Computed values

## W₃Mo₃TaNb₂ (Cm)
HSE results
calculated band gap: 0.00 eV

## FeMnBaAs₂ (I4̄m2), (100) face, film 3.9 angstroms in thickness
HSE03 results
net moment: 1.40 μB per atom

## ZnMnF₄ (P2₁/c), (010) face, film 7.2 angstroms in thickness
HSE results
remark: not the ground state
calculated band gap: 4.13 eV

## SrRhGa6 (P4/mmm), neutral Sr vacancy, 32-atom cell, from the pure elements
HSE results
remark: doubtful: it includes the strain energy of another functional's geometry
defect formation energy: 3.18 eV

## MoCs₂F₅ (P4/mmm)
HSE results
calculated widest gap near the Fermi level: 3.963 eV
calculated gap between filled and empty levels: 3.963 eV
largest spin moment on one atom: 2.582 μB

## GaTi (I4₁/amd), (001) face, film 4.8 angstroms in thickness
GGA-PBEsol results
surface energy: 1.59 J/m²

## PuOI (P4/nmm), 2D slab, 2-layer stack
rev-vdW-DF2 results
remark: doubtful
work function: 4.50 eV

## AlIn₃Sc₂N₆ (P31m), O on the N site (next to 3 In and 1 Sc), 16.7% O doping
SCAN results
calculated widest gap near the Fermi level: 1.123 eV
calculated gap between filled and empty levels: 0.000 eV

## ordered Zr₄Zn₀.₅Cd₁.₅O (P1)
vdW-DF-cx results
density of states within about 0.4 eV of the Fermi level: 0.824 states/eV per atom

## ordered Hf₀.₈Ti₀.₂N (I4/m), (110) face, film 19.9 angstroms in thickness
PBEsol+DMFT results
largest lasting moment of a d shell in the paramagnet: 0.188 μB
largest instantaneous moment of a d shell: 1.462 μB
mass enhancement of the quasiparticles: 1.095

## Cu₂Pt₂Y (I4/mmm), (100) face, film 3.7 angstroms in thickness
r2SCAN+SOC results
remark: doubtful: it includes the strain energy of another functional's geometry
surface energy: 1.54 J/m²

## SnAlS₂ (R3̄m), neutral S vacancy, 28-atom supercell
DFT-LDA results
density of states within about 0.4 eV of the Fermi level: 0.132 states/eV per atom